DFT results

1. free-standing Hf0.5Zr0.5O2 slab (parent phase: tetragonal P42/nmc, orientation: (101), cation layers: 6), Miller indices for a 3.6 × 3.6 × 5.2 Å cell, alternating Hf and Zr planes, unpassivated, 1 Ca_Hf + 1 V_O per 45 Å² cell, dopants in the surface cation layer: r2SCAN+rVV10 (remark: not checked against measurements; the doped film is only metastable) ECN_av(Ca) 6.6, average Ca–ligand distance in the first coordination shell 2.409 angstrom, average net Bader charge per Ca atom 1.62 e, closest Ca-to-O-vacancy distance 4.03 angstrom, average change in host bond vectors far from the dopant sites 0.01 angstrom